DFT results

With PET-OMAD-S (machine-learned potential), we obtain for Rh3Pt5 (I-4m2, No. 119) (remark: without LO-TO splitting) a highest phonon wavenumber at q = 0 (without LO–TO splitting) of 218 1/cm.

With CHGNet 0.3.0 (machine-learned potential), we obtain for Li2NiPbO4 (P2/m, No. 10) a GH of 28.92 GPa, an E_VRH of 77.66 GPa, a Hill-averaged Poisson ratio of 0.343, a polycrystalline longitudinal elastic wave velocity vl of 4.274 km/s, a transverse elastic wave velocity in the polycrystal of 2.091 km/s and a Debye characteristic temperature from elastic data of 316.4 K.

Calculations on TiPdHg2 (P4/mmm, No. 123) with PBEsol+DMFT (remark: not the ground state) yield a largest long-lived d-shell local moment in the paramagnetic state of 1.440 μ_B, a max. instantaneous d moment of 2.112 μ_B and a m*/m_band of 2.292.

With rMS-RPBEl, we obtain for Ag5Si (Amm2) a calculated energy band gap of 0.00 eV.

Calculations on WZn7 (Fm-3m) with DFT-PBEsol yield a Hill-averaged Poisson ratio of 0.313, a polycrystalline longitudinal elastic wave velocity vl of 4.589 km/s, a transverse elastic wave velocity in the polycrystal of 2.393 km/s and a Debye characteristic temperature from elastic data of 329.9 K.

With DFT-PBEsol, we obtain for FeNi2Ga (P4/mmm, No. 123) a DOS near EF (about ±0.2 eV) of 0.912 states/eV per atom, a Fermi velocity averaged over the Fermi surface of 1.929 10⁵ m/s, a DOS spin polarization near EF of -77.09 %, a largest on-site spin moment of 2.399 μ_B, a magnetocrystalline anisotropy energy E_MCA (positive favors an easy axis) of 0.083 meV per atom and a magnetocrystalline anisotropy energy density (positive for an easy axis) of 1.175 MJ/m³.

Calculations on RbLiRhF6 (P312, No. 149) with SevenNet-0 (machine-learned potential) yield a ΔHf of -2.19 eV per atom.

With optB88-vdW, we obtain for Ca2ZnNSb (P2_1/m, No. 11) (+1% (100) biaxial strain) an E_strain of 1.510 meV per atom and an average in-plane stress (tensile positive) of 1.068 GPa.